First-principles data

Within DFT (r2SCAN), NiCu4Zn4 (I4/mmm) is found to have an elastic constant (C11) of 222 GPa, an elastic constant (C12) of 72.6 GPa, an elastic constant (C13) of 135 GPa, an elastic constant (C33) of 164 GPa, an elastic constant (C44) of 86.5 GPa and an elastic constant (C66) of 18.8 GPa. Within DFT (r2SCAN), Ti2Nb2C3 (C2/m, No. 12) is found to have an elastic constant (C44) of 139 GPa, an elastic constant (C55) of 126 GPa, an elastic constant (C66) of 123 GPa, an elastic constant (C15) of 33.8 GPa, an elastic constant (C25) of -2.3 GPa and an elastic constant (C35) of 41.6 GPa. Within DFT (r2SCAN), PdV2S5 (C2/m, No. 12) is found to have an elastic constant (C44) of 19.8 GPa, an elastic constant (C55) of 1.6 GPa, an elastic constant (C66) of 35.9 GPa, an elastic constant (C15) of -4.9 GPa, an elastic constant (C25) of -1.8 GPa and an elastic constant (C35) of -1.4 GPa. La2IrAgAl (P21/m) was studied in DFT (r2SCAN), where its elastic constant (C11) equals 62.6 GPa, its elastic constant (C12) equals 55.5 GPa, its elastic constant (C13) equals 51.9 GPa, its elastic constant (C22) equals 94.1 GPa, its elastic constant (C23) equals 49.2 GPa and its elastic constant (C33) equals 73.2 GPa. Within DFT (r2SCAN), LaRh2SnGe (P4/nmm, No. 129) is found to have an elastic constant (C11) of 185 GPa, an elastic constant (C12) of 90.0 GPa, an elastic constant (C13) of 114 GPa, an elastic constant (C33) of 178 GPa, an elastic constant (C44) of 50.2 GPa and an elastic constant (C66) of 53.1 GPa. CoSi(BO3)2 (R-3, No. 148) was studied in r2SCAN+U, where its elastic constant (C11) equals 479 GPa, its elastic constant (C12) equals 145 GPa, its elastic constant (C13) equals 90.3 GPa, its elastic constant (C33) equals 265 GPa, its elastic constant (C44) equals 70.3 GPa and its elastic constant (C14) equals 19.1 GPa. Sr2Co2Ge2C (C2/m, No. 12) was studied in DFT (r2SCAN), where its elastic constant (C11) equals 144 GPa, its elastic constant (C12) equals 20.0 GPa, its elastic constant (C13) equals 29.2 GPa, its elastic constant (C22) equals 149 GPa, its elastic constant (C23) equals 45.5 GPa and its elastic constant (C33) equals 91.5 GPa. Rh3Te2 (Cmcm, No. 63) was studied in DFT (r2SCAN), where its elastic constant (C11) equals 207 GPa, its elastic constant (C12) equals 114 GPa, its elastic constant (C13) equals 145 GPa, its elastic constant (C22) equals 222 GPa, its elastic constant (C23) equals 130 GPa and its elastic constant (C33) equals 269 GPa. Within DFT (r2SCAN), Ti2AuSn (I4/mmm, No. 139) is found to have an elastic constant (C11) of 191 GPa, an elastic constant (C12) of 111 GPa, an elastic constant (C13) of 86.6 GPa, an elastic constant (C33) of 215 GPa, an elastic constant (C44) of 84.5 GPa and an elastic constant (C66) of 90.6 GPa. Within r2SCAN+U, BaTi3(BO3)4 (C2, No. 5) is found to have an elastic constant (C11) of 204 GPa, an elastic constant (C12) of 151 GPa, an elastic constant (C13) of 112 GPa, an elastic constant (C22) of 307 GPa, an elastic constant (C23) of 92.5 GPa and an elastic constant (C33) of 246 GPa. Within r2SCAN+rVV10, Ba2AgZnN (P21/m) is found to have an elastic constant (C11) of 36.7 GPa, an elastic constant (C12) of 28.4 GPa, an elastic constant (C13) of 21.7 GPa, an elastic constant (C22) of 59.2 GPa, an elastic constant (C23) of 27.1 GPa and an elastic constant (C33) of 38.6 GPa. La3Mg3Ni2 (C2/m, No. 12) was studied in DFT (r2SCAN), where its elastic constant (C44) equals 31.0 GPa, its elastic constant (C55) equals 14.3 GPa, its elastic constant (C66) equals 25.4 GPa, its elastic constant (C15) equals 4.7 GPa, its elastic constant (C25) equals -2.6 GPa and its elastic constant (C35) equals -4.1 GPa. Within r2SCAN+U, Mn3Cr2Si3O12 (Ia-3d) is found to have an elastic constant (C11) of 294 GPa, an elastic constant (C12) of 107 GPa and an elastic constant (C44) of 69.6 GPa. Within DFT (r2SCAN), MnNi4Ga (C2/m) is found to have an elastic constant (C44) of 119 GPa, an elastic constant (C55) of 68.7 GPa, an elastic constant (C66) of 116 GPa, an elastic constant (C15) of 29.6 GPa, an elastic constant (C25) of 4.8 GPa and an elastic constant (C35) of -30.6 GPa. Within r2SCAN+rVV10, Na2H2P2O7·6H2O (C2/c, No. 15) is found to have an elastic constant (C11) of 58.2 GPa, an elastic constant (C12) of 18.4 GPa, an elastic constant (C13) of 23.4 GPa, an elastic constant (C22) of 58.9 GPa, an elastic constant (C23) of 17.1 GPa and an elastic constant (C33) of 46.1 GPa. Bi5O2S5 (C2/m, No. 12) was studied in DFT (r2SCAN), where its elastic constant (C46) equals -5.5 GPa. MgSc2F8 (C2/m) was studied in DFT (r2SCAN), where its elastic constant (C44) equals 36.0 GPa, its elastic constant (C55) equals 79.4 GPa, its elastic constant (C66) equals 39.3 GPa, its elastic constant (C15) equals -54.8 GPa, its elastic constant (C25) equals 20.5 GPa and its elastic constant (C35) equals -3.4 GPa. Mg5Al2Sn (I4/mcm, No. 140) was studied in DFT (r2SCAN), where its elastic constant (C11) equals 71.9 GPa, its elastic constant (C12) equals 35.7 GPa, its elastic constant (C13) equals 37.5 GPa, its elastic constant (C33) equals 48.5 GPa, its elastic constant (C44) equals 10.2 GPa and its elastic constant (C66) equals 5.1 GPa. Fe3Cr2Sb(PO4)6 (P1) was studied in r2SCAN+U, where its elastic constant (C24) equals 11.5 GPa, its elastic constant (C25) equals -0.9 GPa, its elastic constant (C26) equals 22.9 GPa, its elastic constant (C34) equals 11.0 GPa, its elastic constant (C35) equals -17.6 GPa and its elastic constant (C36) equals 7.2 GPa. SrSn4Se6 (P1, No. 1) was studied in r2SCAN+rVV10, where its elastic constant (C11) equals 59.2 GPa, its elastic constant (C12) equals 9.7 GPa, its elastic constant (C13) equals 14.8 GPa, its elastic constant (C22) equals 45.3 GPa, its elastic constant (C23) equals 9.3 GPa and its elastic constant (C33) equals 55.5 GPa. PtInGe (P4/nmm) was studied in DFT (r2SCAN), where its elastic constant (C11) equals 151 GPa, its elastic constant (C12) equals 103 GPa, its elastic constant (C13) equals 96.3 GPa, its elastic constant (C33) equals 150 GPa, its elastic constant (C44) equals 32.7 GPa and its elastic constant (C66) equals 28.3 GPa. CuInZrTe3 (P21/m) was studied in r2SCAN+rVV10, where its elastic constant (C44) equals 20.5 GPa, its elastic constant (C55) equals 15.4 GPa, its elastic constant (C66) equals 15.6 GPa, its elastic constant (C15) equals -1.6 GPa, its elastic constant (C25) equals -1.4 GPa and its elastic constant (C35) equals 15.1 GPa. K2Sn2Se5 (C2/c, No. 15) was studied in r2SCAN+rVV10, where its elastic constant (C46) equals -0.3 GPa. α-zinc pyrovanadate (C2/c, No. 15) was studied in DFT (r2SCAN), where its elastic constant (C11) equals 57.0 GPa, its elastic constant (C12) equals 39.4 GPa, its elastic constant (C13) equals 39.4 GPa, its elastic constant (C22) equals 147 GPa, its elastic constant (C23) equals 74.5 GPa and its elastic constant (C33) equals 142 GPa. La2Ag2GeSi (P3m1) was studied in DFT (r2SCAN), where its elastic constant (C11) equals 157 GPa, its elastic constant (C12) equals 56.9 GPa, its elastic constant (C13) equals 49.5 GPa, its elastic constant (C33) equals 91.9 GPa, its elastic constant (C44) equals 43.4 GPa and its elastic constant (C14) equals 1.4 GPa. ScNi2Al (Fm-3m, No. 225) was studied in DFT (r2SCAN), where its elastic constant (C11) equals 210 GPa, its elastic constant (C12) equals 112 GPa and its elastic constant (C44) equals 82.1 GPa. V2WMo3 (Cmmm) was studied in DFT (r2SCAN), where its elastic constant (C44) equals 87.6 GPa, its elastic constant (C55) equals 150 GPa and its elastic constant (C66) equals 81.9 GPa. Within DFT (r2SCAN), FeAlSi2 (Cmcm, No. 63) is found to have an elastic constant (C44) of 84.5 GPa, an elastic constant (C55) of 143 GPa and an elastic constant (C66) of 80.9 GPa. Within DFT (r2SCAN), ScCu2AgGa2 (P-3m1, No. 164) is found to have an elastic constant (C11) of 199 GPa, an elastic constant (C12) of 83.4 GPa, an elastic constant (C13) of 73.9 GPa, an elastic constant (C33) of 124 GPa, an elastic constant (C44) of 41.6 GPa and an elastic constant (C14) of 8.9 GPa. CuGeO3 (P21/c) was studied in DFT (r2SCAN), where its elastic constant (C11) equals 261 GPa, its elastic constant (C12) equals 114 GPa, its elastic constant (C13) equals 139 GPa, its elastic constant (C22) equals 282 GPa, its elastic constant (C23) equals 142 GPa and its elastic constant (C33) equals 326 GPa. Within DFT (r2SCAN), FeGe (iron monogermanide) (C2/m, No. 12) is found to have an elastic constant (C11) of 184 GPa, an elastic constant (C12) of 57.8 GPa, an elastic constant (C13) of 63.1 GPa, an elastic constant (C22) of 210 GPa, an elastic constant (C23) of 53.2 GPa and an elastic constant (C33) of 251 GPa. PdPtAgAl (P4mm, No. 99) was studied in DFT (r2SCAN), where its elastic constant (C11) equals 258 GPa, its elastic constant (C12) equals 107 GPa, its elastic constant (C13) equals 131 GPa, its elastic constant (C33) equals 202 GPa, its elastic constant (C44) equals 69.5 GPa and its elastic constant (C66) equals 48.0 GPa.